Computed values

[harmonic transition-state theory on optB88-vdW//rev-vdW-DF2] loss of H from cyclo[C(C(CH)(CH3))CHCHC(CH3)CHCH]* to the surface, giving cyclo[C(C(CH)(CH3))CHCHC(CH2)CHCH]* + H*, on Ru(10-11) (remark: the same calculation in rev-vdW-DF2 missed its lab check on barriers): log10 of the forward rate constant in s⁻¹ at 200 °C = 10.7, log10 of the forward rate constant in s⁻¹ at 300 °C = 11.1, log10 of the forward rate constant in s⁻¹ at 400 °C = 11.3, lg(k_rev/s⁻¹) at 300 °C, site-normalised, unit coverages = 6.7
[harmonic transition-state theory on RPBE//rev-vdW-DF2] reaction Mo((CH3)3CN)2Cl2* + Zn* → Mo((CH3)3CN)2Cl* + ZnCl* on Mo(110): log10 of the forward rate coefficient in s⁻¹ per surface site at 200 °C, for unit coverages of the reactants = 9.4, log10 of the forward rate coefficient in s⁻¹ per surface site at 300 °C, for unit coverages of the reactants = 10.1, log10 of the forward rate coefficient in s⁻¹ per surface site at 400 °C, for unit coverages of the reactants = 10.6, lg(k_rev/s⁻¹) at 300 °C, site-normalised, unit coverages = 12.9